Simulation summary

r²SCAN+rVV10 run on KNa5O3 [R-3m] finished: G = 13 GPa, elastic modulus (E) = 32 GPa
PBEsol+DMFT at 1200 K with a fixed double counting run on Fe7As [I4/mmm, #139], double counting: fixed, kelvin: 1200 finished: smaller of the magnetic-ion shares of the valence and conduction band edge states in DMFT, taken as 0 when no gap exists or a wide band sets it = 0.0 %
DFT (r2SCAN) run on LiTlCl2 [I4/mcm, #140] finished: net magnetic moment μ = 0.00 μ_B/atom
r²SCAN+U run on LiFeSiO4 [Pna21] finished: calculated minimum direct band gap = 3.47 eV
DFT (r2SCAN) run on Mg2H3(BH4) [C2, #5] finished: net magnetic moment μ = 0.00 μ_B/atom
hybrid DFT (HSE06) run on Y2BiS3Cl3 [Pmmn, #59] finished: calculated electronic band gap = 2.57 eV
HSEsol run on RbSnP [P63mc, #186] finished: calculated minimum direct band gap = 1.30 eV, D_calc = 4.29 g/cm^3, decomposition energy (negative if stable) = -28 meV/atom
DFT (r2SCAN) run on ScFeH4 [Cmcm, #63] finished: net magnetic moment μ = 0.17 μ_B/atom
r²SCAN+U run on BiCrO3 [I-42d, #122] finished: E_form = -1.69 eV atom⁻¹
r²SCAN+U run on Sr3NiPtO6 [R-3c] finished: D_calc = 6.84 g/cm^3, decomposition energy (negative if stable) = -10 meV/atom
r²SCAN+U+V (U and V by linear response) run on MoClF2 [I41/amd, #141], element: Mo finished: maximum atomic moment m_max within r²SCAN+U+V = 1.73 μ_B
DFT (r2SCAN) run on spinel Y2MgS4 finished: E_form = -2.19 eV atom⁻¹